Formula; Case; Method; Remark; Result
dehydrated a-SiO2 surface carrying free OH groups (1.4 per nm²) alongside strained, exposed Si atoms; "C atom (bonded to 3 H and O; one of 3 alike) of intact adsorbed Si(nPr)(OMe)3, coverage 0.69 per nm²"; HSE06 ΔSCF on r²SCAN+rVV10 geometries; "not checked against measurements; one small patch, and a learned potential made the glass; the surface is metastable, as it has a lower form"; core-level C 1s binding-energy shift (relative to C bonded to 3 H and O in gaseous Si(nPr)(OMe)3) 0.58 eV
clean (0001) surface of ruthenium; "C atom (in C6H14NSi; bonded to 3 H and C; one of 4 alike) of reacted SiH3(NiPr2) (split into C6H14NSi (on Ru) and 3 × H (on Ru)), coverage 0.99 per nm²"; RPBE ΔSCF on r²SCAN+rVV10 geometries; "not checked against measurements; other products may be lower; the hole is probably overscreened in this small cell; a charge-transfer final state, so the main line may lie higher"; E_B(C 1s) + Φ(adsorbate-free surface) − E_B(C 1s, C bonded to 3 H and C in SiH3(NiPr2) gas) -0.64 eV